Calculated properties

Within PET-OMat-S (machine-learned potential), the point defect V$_{\mathrm{La}}^{0}$ (next to 4 Al and 4 Mg) in MgLa$_3$Al$_2$ [P$\bar{3}$m1] (supercell size: 48 atoms, reference: pure elements) is found to have a formation energy of 1.23 eV.

Within GFN1-xTB (tight binding), the point defect N$_{\mathrm{O}}$ (site 1 of 9) in TiO (titanium monoxide) [Pm] (1-in-18 replacement) is found to have a density of states within about 0.4 eV of the Fermi level of 1.240 states/eV per atom.